Computed values

* h-Al2Ti, -3.6% biaxial strain in the (001) plane: GGA-PBE longest Ti–X distance (X = first-shell neighbor) 2.873 Å, lattice strain Δd/d0 of the (001) planes 2.632 %
* cubic perovskite MoBaO3 in Pm-3m: GGA-PBEsol a 4.011 Å, D_calc 7.237 g/cm^3, average nearest-neighbour interatomic distance 2.172 Å, smallest first-neighbour distance of molybdenum 2.006 Å, longest Mo–X distance (X = first-shell neighbor) 2.006 Å [experiment: a = 4.04 Å (perovskite type), density 7.08 g/cm³ (cubic perovskite, theoretical density)]